| Formula | Symmetry | Theory | Volume [Å^3/atom] |
|---|---|---|---|
| Hf2 N4 Rb1 Ta1 | #187 | r2SCAN+rVV10 | 13.1 |
| Ba1 Pt1 Sr1 | #160 | r2SCAN+rVV10 | 41.1 |
| Sc6 Se5 Si1 | #12 | r²SCAN | 20.5 |
| C7 Na2 Ta6 | #166 | r²SCAN | 12.9 |
| Cs2Sc2Te3S | P3m1 | r2SCAN+rVV10 | 32.7 |
| B1 La1 Li1 Pd6 | #129 | r²SCAN | 15.6 |
| SrB5C2N2H3 | #8 | HSE | 9.5 |
| O5 Ti1 W1 | #85 | r2SCAN+U | 13.4 |
| Ga1 Ni1 Ta1 | #74 | r²SCAN | 13.7 |
| CuMgTeI | P-421m | HSE | 31.3 |
| Ca1 Ga1 | #62 | r²SCAN | 26.1 |
| Be7 Cu1 Zn4 | #164 | r²SCAN | 10.2 |